r²SCAN run on hexagonal ZnIn2S4 (space group P3m1) finished: net moment = 0.0 μB/atom
r²SCAN run on PdAlO2 (space group P63/mmc) finished: volume = 10 Å³/atom